DFT results

- K2PdS3 (C2/m): DD-RSH-CAM calculated band gap 1.58 eV